With HSE12s, we obtain for AuNiO2 (P6_3/mmc) a total magnetic moment per atom of 0.38 μB/atom.

With HSE, we obtain for InGaAlP3 (P6_3mc) a calculated Eg^dir of 1.909 eV.

With HSE, we obtain for Y2NiZn (P4/mmm) (constrained to the Y2AuZn lattice) a density of states within about 0.2 eV of the Fermi energy of 0.544 states/eV per atom and a mean magnitude of the group velocity on the Fermi surface of 5.299 10⁵ m/s.

With GGA-PBEsol, we obtain for Ta2PtPd (Cmmm) (remark: without LO-TO splitting) a highest Γ-point phonon frequency of 206 cm^-1.

Calculations on BaCaGeBi (Pmmm) (constrained to the BaCaSnBi lattice) with GGA-PBEsol yield a lowest q = 0 optical phonon frequency ν_opt (minus sign if imaginary) of 29.77 cm^-1.

Calculations on layered LiRhO2 with GGA-PBEsol yield a calculated VBM–CBM gap of 1.36 eV.

Calculations on InSbS4 (P2/m) (-1.5% uniaxial strain along [010], other dimensions held) with HSE06+D3 (remark: without LO-TO splitting) yield a highest Γ-point phonon frequency of 365 cm^-1.

Calculations on La2MnCoSi6 (Amm2) with HSE yield an E_f of -0.35 eV per atom.